DFT results

H$_{3}$PO$_{4}$-assisted hydrolysis of the Si–Si bond in the silicon cluster model SiH(SiH$_{3}$)$_{2}$-SiH$_{3}$ in aqueous solution, 3 additional explicit water molecules, 1 M etchant, associative mechanism by PBE0-D3(BJ)/SMD//B3LYP-D4 (remark: this method missed its lab check) => Gibbs energy of the reactant complex relative to the separated reactants (25 °C) 26.5 kJ/mol, Gibbs energy of the intermediate relative to the separated reactants (adduct, 25 °C) 139.9 kJ/mol, Gibbs energy of the second transition state relative to the separated reactants (Si-Si breaks and H transfer, 25 °C) 161.4 kJ/mol, Gibbs energy of the product complex relative to the separated reactants (25 °C) -7.2 kJ/mol
Al_Sc substitutional defect at the coincidence-site interface of Al$_{3}$Sc(111) and TiN(111), the latter N-terminated, TiN strained -3.4% and -3.4% to fit a 1:4 surface-cell match at 0°, antisite density one per 0.87 nm² by DFT-r2SCAN (remark: this method missed its lab check; an idealized interface, with no sites tried inside the TiN; may not be fully relaxed; the conductor would break within itself first) => Rice-Wang change in the work of separation per antisite atom (negative if embrittling) (antisite atom on the Al3Sc fracture surface) 0.34 eV, change in the work of separation per area (antisite atom on the Al3Sc fracture surface) 0.06 J/m²